According to r2SCAN+rVV10, ZnCu2SiS3Te [Cm] (remark: doubtful) has a directionally averaged hole effective mass (harmonic mean) of 0.739 m_e.